Crystal & Symmetry & measured & Theory & Remark & Formation energy per atom [eV atom⁻¹] \\
\hline
MgSr2Zn & Fm-3m, no. 225 & - & GGA-PBEsol & - & -0.06 \\
La2Zr3Zn2 & R3m & - & r²SCAN+SOC & doubtful: it includes the strain energy of another functional's geometry & -0.10 \\
AlCu & I41/amd, no. 141 & AlCu (η2, C2/m): formation enthalpy -39.9 kJ/mol & r²SCAN & - & -0.14 \\
BaMg2PtAu & I4mm, no. 107 & - & MACE-MPA-0 (machine-learned potential) & - & -0.69 \\
L10 MnRh & P4/mmm, no. 123 & - & HSE & - & -0.52 \\
Hf4C2AsSe & P-6m2, no. 187 & - & r²SCAN+SOC & - & -1.23 \\
SnPt2S2Se4 & Cm, no. 8 & - & HSE06+D3(BJ) & doubtful: it includes the strain energy of another functional's geometry & -0.48 \\
Na2PdS2 & Immm, no. 71 & - & RPA@r²SCAN & - & -1.05 \\
LiYAl4 & P-3m1 & - & SCAN & - & -0.31 \\
Ga3As2Sb & P3m1, no. 156 & - & GGA-PBEsol & - & -0.22 \\
RbMgInF4 & I4mm, no. 107 & - & GGA-PBEsol & - & -2.74 \\
Pt5Al & P-62m, no. 189 & - & RPA@r²SCAN & - & -0.39 \\